Q: What does r2SCAN meta-GGA give for ZnAuYb (space group Pnma, #62)?
A: The ρ is 11.85 g/cm^3, the energy above the convex hull of competing phases is -36 meV per atom, the cohesive energy per atom is 3.03 eV/atom and the DOS at E_F is 0.77 per eV per atom.

Q: What does r2SCAN meta-GGA give for Ni3Nb (space group Pmmn, #59)?
A: The ρ is 9.28 g/cm^3, the cohesive energy per atom is 5.38 eV/atom and the DOS at E_F is 0.63 per eV per atom.

Task: estimate the r²SCAN+rVV10 result for BiSrS2F (space group P4/nmm, #129).
Answer: ρ 5.58 g/cm^3, energy above the convex hull of competing phases -6 meV per atom and cohesive energy per atom 4.33 eV/atom

Q: What does r2SCAN meta-GGA give for CaLiF3 (space group R3c, #161)?
A: The ρ is 3.02 g/cm^3, the energy above the convex hull of competing phases is 78 meV per atom and the cohesive energy per atom is 5.00 eV/atom.

Q: What does optB86b-vdW give for ReNbSe4 (space group Pmn21, #31)?
A: The ρ is 7.68 g/cm^3, the energy above the convex hull of competing phases is 63 meV per atom and the DOS at E_F is 0.28 per eV per atom.

Q: What does r2SCAN meta-GGA give for InCu4Hf (space group F-43m, #216)?
A: The ρ is 10.54 g/cm^3, the energy above the convex hull of competing phases is 17 meV per atom, the cohesive energy per atom is 4.19 eV/atom and the DOS at E_F is 0.50 per eV per atom.

Task: estimate the r²SCAN+rVV10 result for AuPt5 (space group C2/m, #12).
Answer: ρ 21.02 g/cm^3, energy above the convex hull of competing phases 27 meV per atom, cohesive energy per atom 5.71 eV/atom and DOS at E_F 1.40 per eV per atom

Q: What does DFT (PBE) give for GaRhPt2 (space group P4/nmm, #129)?
A: The ρ is 15.62 g/cm^3, the energy above the convex hull of competing phases is 104 meV per atom, the cohesive energy per atom is 5.16 eV/atom and the DOS at E_F is 0.95 per eV per atom.

Q: What does r²SCAN+rVV10 give for Sn2CdTe4 (space group R-3m, #166)?
A: The ρ is 6.63 g/cm^3, the cohesive energy per atom is 2.91 eV/atom and the DOS at E_F is 0.272 per eV per atom.

Q: What does r2SCAN meta-GGA give for AlLiAs2O7 (space group C2, #5)?
A: The ρ is 4.14 g/cm^3, the energy above the convex hull of competing phases is -12 meV per atom and the cohesive energy per atom is 4.78 eV/atom.
When AlLiAs2O7 (monoclinic) is measured, the density is 4.146 g/cm³ (calculated from lattice parameters, X-ray).

Q: What does r²SCAN+rVV10 give for InYF6 (space group R-3, #148)?
A: The ρ is 4.30 g/cm^3, the energy above the convex hull of competing phases is 82 meV per atom and the cohesive energy per atom is 5.15 eV/atom.

Q: What does DFT (PBE) give for PtK (space group P63/mmc, #194)?
A: The ρ is 6.03 g/cm^3, the energy above the convex hull of competing phases is 121 meV per atom, the cohesive energy per atom is 3.22 eV/atom and the DOS at E_F is 0.50 per eV per atom.